Calculated properties

formula; symmetry; case; functional; result
Al₃CrZr₂₄N₃₂; No. 139; -; r2SCAN meta-GGA; "lowest of the three principal plasma energies 4.89 eV; Ep,mid/Ep,max of the three principal plasma energies 0.97; integrated solar absorptance A_sol of an optically flat surface 45 %; light transmittance τv of a layer of thickness 200 nm under daylight illumination 9 %; −ε′/ε″ (555 nm) 0.00; 555 nm reflectivity 10 %"
Ni₄AlSi₃; No. 146; wavelength: 1240, thickness: 10; r2SCAN meta-GGA; "lowest of the three principal plasma energies 3.12 eV; Ep,mid/Ep,max of the three principal plasma energies 1; 1240 nm reflectivity 56 %; −ε′/ε″ (1240 nm) 0.00; CIELAB lightness 79; red–green coordinate a* -2"
LiPo₄Te₃; No. 221; -; r2SCAN meta-GGA; "lowest of the three principal plasma energies 9.27 eV; Ep,mid/Ep,max of the three principal plasma energies 1; integrated solar absorptance A_sol of an optically flat surface 5 %; light transmittance τv of a layer of thickness 10 nm under daylight illumination 42 %; −ε′/ε″ (633 nm) 7.87; 633 nm reflectivity 95 %"
Ca₉Pd; No. 148; -; r2SCAN meta-GGA; "lowest of the three principal plasma energies 3.20 eV; Ep,mid/Ep,max of the three principal plasma energies 0.97; integrated solar absorptance A_sol of an optically flat surface 24 %; light transmittance τv of a layer of thickness 10 nm under daylight illumination 65 %; −ε′/ε″ (633 nm) 2.29; 633 nm reflectivity 79 %"
TaCrGe; No. 189; wavelength: 633, thickness: 10; GGA-PBEsol; "lowest of the three principal plasma energies 1.51 eV; Ep,mid/Ep,max of the three principal plasma energies 0.64; 633 nm reflectivity 51 %; −ε′/ε″ (633 nm) 0.00; CIELAB lightness 82; red–green coordinate a* -6"
Ca₁₁Bi₂O₁₁; No. 12; -; r2SCAN meta-GGA; "lowest of the three principal plasma energies 0.00 eV; Ep,mid/Ep,max of the three principal plasma energies 1; integrated solar absorptance A_sol of an optically flat surface 45 %; light transmittance τv of a layer of thickness 10 nm under daylight illumination 82 %; −ε′/ε″ (633 nm) 0.00; 633 nm reflectivity 63 %"
Sr₂PbNbO₆; No. 14; wavelength: 633, thickness: 10; r2SCAN meta-GGA; "lowest of the three principal plasma energies 2.45 eV; Ep,mid/Ep,max of the three principal plasma energies 0.99; transparency bandwidth above the lowest plasmon energy 1.16 eV; 633 nm reflectivity 17 %; −ε′/ε″ (633 nm) 0.00; CIELAB lightness 55"
Sr₂LaY₂Se₄I₂; No. 164; -; r2SCAN+rVV10; "lowest of the three principal plasma energies 0.16 eV; Ep,mid/Ep,max of the three principal plasma energies 1; integrated solar absorptance A_sol of an optically flat surface 57 %; light transmittance τv of a layer of thickness 200 nm under daylight illumination 6 %; −ε′/ε″ (555 nm) 0.00; 555 nm reflectivity 9 %"
Rb₃C₆F₂; No. 164; -; r2SCAN meta-GGA; "lowest of the three principal plasma energies 0.59 eV; Ep,mid/Ep,max of the three principal plasma energies 1; integrated solar absorptance A_sol of an optically flat surface 52 %; light transmittance τv of a layer of thickness 10 nm under daylight illumination 97 %; −ε′/ε″ (633 nm) 0.98; 633 nm reflectivity 56 %"
Rb₂HfTe₂F; No. 164; -; r2SCAN+rVV10; "lowest of the three principal plasma energies 0.40 eV; Ep,mid/Ep,max of the three principal plasma energies 1; integrated solar absorptance A_sol of an optically flat surface 71 %; light transmittance τv of a layer of thickness 200 nm under daylight illumination 3 %; −ε′/ε″ (555 nm) 0.00; 555 nm reflectivity 21 %"
SrYHf₂N₄; No. 74; -; r2SCAN meta-GGA; "lowest of the three principal plasma energies 4.58 eV; Ep,mid/Ep,max of the three principal plasma energies 0.98; integrated solar absorptance A_sol of an optically flat surface 53 %; light transmittance τv of a layer of thickness 10 nm under daylight illumination 90 %; −ε′/ε″ (633 nm) 0.00; 633 nm reflectivity 3 %"
Na4Li2GeSbS2; I4/mmm; -; r2SCAN meta-GGA; "lowest of the three principal plasma energies 0.08 eV; Ep,mid/Ep,max of the three principal plasma energies 1; integrated solar absorptance A_sol of an optically flat surface 43 %; light transmittance τv of a layer of thickness 10 nm under daylight illumination 83 %; −ε′/ε″ (633 nm) 1.32; 633 nm reflectivity 59 %"
Hf₃TaC₂N₂; No. 166; -; r2SCAN meta-GGA; "lowest of the three principal plasma energies 6.05 eV; Ep,mid/Ep,max of the three principal plasma energies 1; integrated solar absorptance A_sol of an optically flat surface 26 %; light transmittance τv of a layer of thickness 10 nm under daylight illumination 71 %; −ε′/ε″ (532 nm) 1.42; 532 nm reflectivity 62 %"
BaSr₂Hf₆N₉; No. 164; -; r2SCAN meta-GGA; "lowest of the three principal plasma energies 3.54 eV; Ep,mid/Ep,max of the three principal plasma energies 1; integrated solar absorptance A_sol of an optically flat surface 50 %; light transmittance τv of a layer of thickness 10 nm under daylight illumination 88 %; −ε′/ε″ (633 nm) 0.00; 633 nm reflectivity 15 %"
rutile-type WO₂; -; -; r2SCAN meta-GGA; "lowest of the three principal plasma energies 3.24 eV; Ep,mid/Ep,max of the three principal plasma energies 0.57; integrated solar absorptance A_sol of an optically flat surface 37 %; light transmittance τv of a layer of thickness 20 nm under daylight illumination 24 %"
WC-type TaAs; -; wavelength: 1240, thickness: 10; r2SCAN+rVV10; "lowest of the three principal plasma energies 1.68 eV; Ep,mid/Ep,max of the three principal plasma energies 0.72; 1240 nm reflectivity 50 %; −ε′/ε″ (1240 nm) 0.00; CIELAB lightness 76; red–green coordinate a* 0.00"